With PBEsol on rescaled r2SCAN geometries, we obtain for C at a vacancy trap site in cubic Ag (Fm-3m) (remark: not checked against measurements; a site further from the vacancy may bind it more) a log10 of the vacancy concentration per host atom required to trap 50% of the C at 100 °C of -1.0, a log10 of the vacancy concentration per host atom required to trap 50% of the C at 400 °C of -1.0 and a log10 of the vacancy concentration per host atom required to trap 50% of the C at 800 °C of -0.9.